Calculated properties

1. InGaZnO4 (amorphous, low density, 4.75 g/cm³), O atom (bonded to 1 In and 2 Ga; 2.59 Å from the defect) at interstitial H (charge -1; as H on metal; nearest metals Ga at 1.7 Å, Zn at 1.8 Å, Ga at 3.1 Å, In at 3.4 Å and In at 3.5 Å): HSE06 on r2SCAN geometries (remark: such values missed their lab check; a learned potential made the glass; usually not the lowest form at this charge) quadrupole coupling C_Q of ¹⁷O 4.64 MHz
2. (101) face of alpha-cristobalite SiO2 carrying 4.9 hydroxyls per square nanometre as single silanols, surface Si atom (bonded to 3 O, and to C of the adsorbate; 1.7 Å below the adsorbate-free surface's top heavy atom) beside reacted GaMe (split into GaHO (with OH from the slab, with no bond to the surface) and CH3 (on Si)), adsorption density 0.61 nm⁻²: PBEsol ΔSCF on r2SCAN+rVV10 geometries (remark: its lab check passed, but had no case like this; other products may be lower) core-level Si 2p3/2 binding energy (from the vacuum level of the adsorbate-free surface, calibrated to one measured line) 107.70 eV, core-level Si 2p3/2 binding-energy shift (relative to the substrate's own line) -0.70 eV